TiNbO₄ in Cmmm by LDA → density of states within about 0.2 eV of the Fermi level 0.593 states/eV per atom
Ta3SiC4 in P-43m by rev-vdW-DF2 → density of states within about 0.2 eV of the Fermi level 0.552 states/eV per atom